Calculated properties

Crystal, System, Method, Remark, Thermochemical threshold at 0 K [eV]
the gas-phase dissociative ionization e⁻ + SiF(NH2)3 → Si(NH2)3 + F⁺ + 2 e⁻, -, CCSD(T)//ωB97X-D3(BJ), not checked against measurements, 24.42
the gas-phase ion-pair formation e⁻ + GaF3(C2H4) → GaF2(C2H4)⁺ + F⁻ + e⁻, -, ωB97M-V//ωB97X-D3(BJ), not checked against measurements, 9.55
dissociative electron attachment to gas-phase SbBr2 yielding SbBr⁻ + Br, -, ωB97M-V//ωB97X-D3(BJ), not checked against measurements, 0.97
the gas-phase dissociative electron attachment e⁻ + SnH2(OH2) → SnH2⁻ + H2O, -, PBE0-D3(BJ)//ωB97X-D3(BJ), not checked against measurements, -0.74
gas-phase ion-pair formation e⁻ + HfMe2 → HfMe⁺ + CH3⁻ + e⁻, -, ωB97M-V//ωB97X-D3(BJ), not checked against measurements; the spin-orbit correction may lower a closed shell slightly too much; spin-contaminated, 9.35
Co–H bond scission on electron attachment to gas-phase CoH giving Co⁻ and neutral H, -, r²SCAN-D4//ωB97X-D3(BJ), not checked against measurements; the double hybrid and the other functionals disagree, 1.70
the gas-phase dissociative electron attachment e⁻ + AsH2(OSiMe3) → AsH2⁻ + OSiMe3, -, PBE0-D3(BJ)//ωB97X-D3(BJ), not checked against measurements, 2.13
the gas-phase ion-pair formation e⁻ + PH2Cl → PHCl⁺ + H⁻ + e⁻, -, ωB97M-V//ωB97X-D3(BJ), not checked against measurements, 11.47
electron-impact ion-pair formation from gas-phase HOCH2CH2OH giving rearranged HOCH2CH2O⁺ and H⁻, parent molecule: ethylene glycol, CCSD(T)//ωB97X-D3(BJ), not checked against measurements, 10.26
gas-phase dissociative ionization e⁻ + SiMe2(nPr) → SiMe(nPr)⁺ + CH3 + 2 e⁻, -, B2GP-PLYP-D3(BJ)//ωB97X-D3(BJ), not checked against measurements, 10.06
reaction Fe(CO)3(OH2)(g) + e⁻ → Fe(CO)3⁻(g) + H2O⁺(g) + e⁻, -, PBE0-D3(BJ)//ωB97X-D3(BJ), not checked against measurements; a ground state's spin is unsure, 11.58
the gas-phase dissociative electron attachment e⁻ + SiI(OMe) → Si(OMe) + I⁻, -, r²SCAN-D4//ωB97X-D3(BJ), not checked against measurements, 0.16